N-type conduction in Sr2HfS4 in No. 55 was studied in r2SCAN + SOC, where its highest power factor over relaxation time (300 K) equals 8.9 ×10¹⁰ W/(m K² s), its highest power factor over relaxation time (600 K) equals 24 ×10¹⁰ W/(m K² s) and its highest power factor over relaxation time (900 K) equals 35 ×10¹⁰ W/(m K² s). Within HSE06 + SOC, free holes in LiBa2GaS4 in No. 11 is found to have a highest power factor over relaxation time (300 K) of 8.7 ×10¹⁰ W/(m K² s), a highest power factor over relaxation time (600 K) of 19 ×10¹⁰ W/(m K² s) and a highest power factor over relaxation time (900 K) of 28 ×10¹⁰ W/(m K² s).